First-principles data

crystal	system	functional	remark	result
Si(100)-(2×1), with one H on each dimer atom, carrying the product of Si-H* + MoO2Cl2 → Si-MoO2Cl* + HCl (with one of its O inserted into a bond of the surface)	reaction MoOCl(μ-O)* + H2 → MoHO(μ-O)* + HCl, 1.18 nm² supercell	optB88-vdW//r2SCAN+rVV10	not checked against measurements; the precursor's own reaction is doubtful	ΔE_des (gaseous product) 0.74 eV
clean TiN(100) surface	reaction Ru(EtCp)(NC4H4) → C11H12NRu* + H* (by C-H scission, on the surface's metal atoms; Ru(EtCp)(NC4H4) = (ethylcyclopentadienyl)(pyrrolyl)ruthenium) at a full inhibitor layer of aniline (bound by aniline → C6H6N* + ½ H2; 4.5 per nm²), 1.78 nm² supercell	rev-vdW-DF2//r2SCAN+rVV10	not checked against measurements; from a constrained structure, not a true saddle; the inhibitors move aside, over an unknown barrier	apparent activation energy relative to the separated reactants 4.36 eV; change in transition-state energy due to the inhibitor (inhibited − uninhibited, most favorable site on each) 4.64 eV
amorphous Si3N4 with 4.3 NH2 and 4.3 NH per nm²	reaction N-H* + Ru(EtCp)2 → N-Ru(EtCp)* + EtCpH (Ru(EtCp)2 = bis(ethylcyclopentadienyl)ruthenium) at a full inhibitor layer of phenol (bound by phenol → C6H5O* + H*; 1.7 per nm²), less one molecule per cell,, 1.16 nm² cell, gas at 10 Pa	transition-state theory on HSE06-D3(BJ)//r2SCAN+rVV10	not checked against measurements; an unconfirmed saddle; its edge-sharing tetrahedra may be unusually reactive; one patch of a glass that a learned potential made; the slab has a lower form; with estimated vibrations	Arrhenius activation energy referenced to the adsorbed state at 250 °C 2.49 eV; decadic logarithm of the rate coefficient in s⁻¹ for reaction out of the adsorbed state at 250 °C -11.0; log10(k_rev/s⁻¹) at 250 °C 9.1; decadic logarithm of the reaction probability per incident molecule at 250 °C -19.5
a-HfO₂ (6.7 OH/nm²)	reaction [C4H9S]* + HfCpCl3 → Cl* + [C4H9S]Hf(C5H5)Cl2 (HfCpCl3 = trichloro(cyclopentadienyl)hafnium) at a full inhibitor layer of butanethiol (bound by BuSH + OH* → C4H9S* + H2O; 3.3 per nm²), 1.19 nm² periodic slab, gas held at 10 Pa	transition-state theory on r2SCAN+rVV10	not checked against measurements; from a constrained structure, not a true saddle; one patch of a glass that a learned potential made; the constraint may raise the top; the products lie above the transition state; with estimated vibrations	Arrhenius activation energy referenced to the adsorbed state at 250 °C 1.14 eV; log10(ν / s⁻¹) of the reaction out of the adsorbed state at 250 °C 13.1; decadic logarithm of the rate coefficient in s⁻¹ for reaction out of the adsorbed state at 250 °C 2.1; decadic logarithm of the reaction probability per incident molecule at 250 °C -4.0